crystal  symmetry  system  method  remark  result
intermetallic Mo4Ni3  P6/mmm  -  GGA-PBEsol  -  DOS within ~0.2 eV of EF 1.125 states/eV per atom; Voigt–Reuss–Hill shear modulus 104.3 GPa; Young's modulus E in the Hill approximation 277.4 GPa; C11 408.9 GPa; C12 246.1 GPa; C13 146.2 GPa
intermetallic Ti2Al3  C2/m  -  GGA-PBEsol  -  lowest zone-center optical phonon frequency (negative if imaginary) 191.1 cm-1; e-ph coupling constant 0.494; conduction-electron mean free path at 300 K 3.092 nm
lanthanum silver gold silicide (La2Ag3AuSi4)  C222  P = 1.5 GPa  PET-MAD-S 1.6 (machine-learned potential)  -  lowest zone-center optical phonon frequency (negative if imaginary) 70.24 cm-1
CdPb5Se3Te3  P3m1  -  r²SCAN  without LO-TO splitting  top zone-centre optical mode 142 cm-1